First-principles data

the triclinic Pd₁₃Ge₂ (023) surface in P-1 was studied in DFT (r2SCAN), where its work function Φ equals 5.02 eV.